First-principles data

1. rhombohedral Hg5SSe2Te2 in #160: PBEsol (remark: doubtful) shear modulus (Hill average) 11.52 GPa, Young's modulus (Hill average) 31.97 GPa, elastic constant C11 65.69 GPa, elastic constant C12 42.70 GPa, elastic constant C13 33.26 GPa, elastic constant C33 78.16 GPa
2. orthorhombic Zr2MoWSi8 in #21: MACE-MPA-0 (machine-learned potential) shear modulus (Hill average) 105.1 GPa, Young's modulus (Hill average) 263.2 GPa, Poisson's ratio (Hill average) 0.252, longitudinal speed of sound in a polycrystal 7.069 km/s, transverse speed of sound in a polycrystal 4.071 km/s, elastic Debye temperature 545.9 K
3. orthorhombic Pd2InAl3 in #42: MACE-MPA-0 (machine-learned potential) shear modulus (Hill average) 32.76 GPa, Young's modulus (Hill average) 88.32 GPa
4. HfZrGe2 in P4/mmm: SevenNet-0 (machine-learned potential) shear modulus (Hill average) 30.96 GPa, Young's modulus (Hill average) 84.65 GPa, elastic constant C11 147.0 GPa, elastic constant C12 122.9 GPa, elastic constant C13 46.78 GPa, elastic constant C33 228.1 GPa